DFT results

* Y3RhPtIn3Ge (space group P-6): r2SCAN Ge 4p partial density of states at the Fermi level per eV per Ge atom 0.20
* cubic MoFe4Rh (space group F-43m): r2SCAN bulk modulus B 192 GPa
* Ba3SrZn8 (space group P3m1): r2SCAN ε″ (interband, 0.5 eV) 62, ε″ (interband, 0.75 eV) 46, ε″ (interband, 1 eV) 46, ε″ (interband, 1.25 eV) 35, ε″ (interband, 1.5 eV) 23, ε″ (interband, 2 eV) 20
* La2Fe3B5 (space group C2): r2SCAN number of electrons in occupied 2p states per B atom 2.5, mean energy of the filled boron 2p states measured from the Fermi level -3.82 eV
* α-Zr2O(PO4)2 (space group C2/m): r2SCAN effective mass of electrons 2.00 m_e
* MnI2 (space group P-3m1): r2SCAN+U+rVV10 bulk modulus B 19 GPa
* triclinic Y3AuS6 (space group P-1): r2SCAN m_e* (DOS) 1.4 m_e, effective density of states in the conduction band at 300 K 4.1e+19 per cm³, splitting between the lowest and second-lowest conduction bands 2.08 eV, effective mass (holes) 0.80 m_e, hole density-of-states effective mass 2.5 m_e, 300 K effective density of valence-band states N_V 1e+20 per cm³
* SiO2 (space group R-3): r2SCAN energy offset between the first and second valence bands 0.10 eV